First-principles data

Crystal; Space group; Case; Method; Remark; Result
amorphous SiO2 with 4.1 OH per 100 Å² of surface; -; "reaction Ru(acac)2(CO)2 → Ru(acac)2(CO)* + CO (Ru(acac)2(CO)2 = bis(acetylacetonato)dicarbonylruthenium) at a full inhibitor layer of bis(dimethylamino)dimethylsilane (bound by SiMe2(NMe2)2 + H* → SiC4H12N* + C2H7N; 2.1 per nm²), A = 1.45 nm², P = 10 Pa"; transition-state theory on HSE06-D3(BJ)//r2SCAN+rVV10; "not checked against measurements; one patch of a glass that a learned potential made; the slab has a lower form; with estimated vibrations"; "log10 of the net rate per site in s⁻¹, ignoring competing reactions (150 °C) -22.3; log10 of the net rate per site in s⁻¹, ignoring competing reactions (250 °C) -18.8; log10 of the net rate per site in s⁻¹, ignoring competing reactions (350 °C) -16.4"
pristine TiN(100); -; "reaction MoCl5 → MoCl4* + Cl* at a full inhibitor layer of trimethoxy(phenyl)silane (bound by SiPh(OMe)3 → SiC8H11O2* + CH3O*; 1.1 per nm²), less one molecule per cell,, lateral cell area: 1.78 nm²"; r2SCAN+rVV10; -; "Bader charge of the reacting Ti atom at the transition state 1.93 e; Bader charge of the reacting Mo atom at the transition state 1.35 e; Bader charge of the reacting Cl atom at the transition state -0.70 e"
dimolybdenum nitride; I4_1/amd, no. 141; Mo lattice sites left vacant at random, Mo-site fraction 18%, overall site fraction 12.0/100, no phonons, direction-averaged; r2SCAN + Kubo-Greenwood on PBEsol geometries; "not checked against measurements; the perfect host distorts too; even the perfect host changes shape in PBEsol, so it may not keep this structure"; "residual resistivity 178 μΩ cm; residual resistivity per defect concentration 15 μΩ cm per % of sites"
dimerized Si(100) (2×1) with a single F chemisorbed on every dimer atom; -; one impact of a neutral 35 eV Ar atom, incident along the normal, on a line that passes 1.31 Å from Si 2.5 Å below the top and 0.63 Å from Si 3.9 Å below the top, slab at 0 K; r2SCAN molecular dynamics; "not checked against measurements; one trajectory, not a mean"; "relaxed depth of the Ar that stays (below the host's highest atom, negative above it) 2.5 Å; distance from the Ar that stays to the nearest Si atom (after relaxing) 2.57 Å; number of the slab's bonds left broken (between the atoms that remain, after relaxing) 3; number of new bonds in the slab (between the atoms that remain, after relaxing) 2"
silicon carbide; P6_3mc, no. 186; extrinsic (extra-plane) stacking fault on (0001); LDA on r2SCAN geometries; -; step in an electron's potential energy across the fault (going towards the cation face) -0.376 eV
lone Pb atom on a substrate-free h-BN monolayer having a single vacancy at an B site; -; -; RPBE on r2SCAN+rVV10 geometries; the same calculation in r2SCAN+rVV10 missed its lab check; "binding energy (at its deepest site, against the free atom, positive if bound) 5.79 eV; energy relative to the free atom (at the transition state for passing through) -1.32 eV; energy relative to an adatom on the pristine sheet (at its deepest site) -5.78 eV; energy relative to an adatom on the pristine sheet (at the transition state for passing through) -1.30 eV"
ligand-exchange intermediate for RhCl3(g) + AlI3(g) → RhCl2I(g) + AlClI2(g); -; singlet state, after bond formation but before bond cleavage; ωB97X-D3(BJ); -; "Rh-Al distance (additional bond between the two reactants) 2.74 Å; Rh-Al Mayer bond order (additional bond between the two reactants) 0.14; Rh-I distance (additional bond between the two reactants) 2.71 Å; Rh-I Mayer bond order (additional bond between the two reactants) 0.64; total Hirshfeld charge on the first reactant's atoms -0.29 e"
amorphous Al2O3 with 7.2 OH per 100 Å² of surface; -; "MoO2Cl2 adsorbed on a full inhibitor layer of acetylacetone (enol) (bound by Hacac + OH* → C5H7O2* + H2O; 3.6 per nm²), lateral cell area: 1.11 nm²"; optB88-vdW//r2SCAN+rVV10; "not checked against measurements; one patch of a glass that a learned potential made; the slab has a lower form"; molecular adsorption energy (negative if bound) -0.53 eV
Me2AlCl on bare ZrN(100); -; adsorbed without dissociation, 0.73/nm²; rev-vdW-DF2; -; shortest bond from adsorbate Al to surface N 1.92 Å
amorphous In-Ga-Zn oxide (In:Ga:Zn = 3:1:1); -; "O atom (of a hydroxyl; neighbours In at 2.20 Å (which has 5 O), In at 2.26 Å (5 O), In at 2.36 Å (4 O); H at 0.972 Å; 0.97 Å from the defect) at an O vacancy holding two H (charge +2; as one H on metal and a hydroxyl; the missing O was bonded to 2 In and 2 Zn; nearest metals In at 2.0 Å, Zn at 2.2 Å, In at 2.4 Å, Zn at 2.7 Å and Zn at 3.1 Å)"; DFT (r2SCAN); "such values missed their lab check; a learned potential made the glass"; "quadrupole coupling C_Q of ¹⁷O -5.04 MHz; field-gradient asymmetry η 0.45"
pair of neutral Kr and Tc atoms in vacuum; -; most stable electronic state found, E = 0 for the dissociated atoms; scalar-relativistic LDA; not checked against measurements; "interaction energy (0.3 Å apart) 9555.7 eV; interaction energy (0.35 Å apart) 6385.7 eV; interaction energy (0.4 Å apart) 4491.2 eV; interaction energy (0.45 Å apart) 3243.2 eV; interaction energy (0.5 Å apart) 2311.5 eV; interaction energy (0.6 Å apart) 1255.6 eV"
tetragonal (P42/nmc) ZrO2 with Ce on 3.12% of the cation sites; -; stress-free, one quasi-random Zr31CeO64 cell; DFT (r2SCAN); the same calculation in r2SCAN+rVV10 missed its lab check; "mean static permittivity (at fixed strain) 56.3; lowest principal static permittivity (at fixed strain) 18.6; middle principal static permittivity (at fixed strain) 74.5; highest principal static permittivity (at fixed strain) 75.9"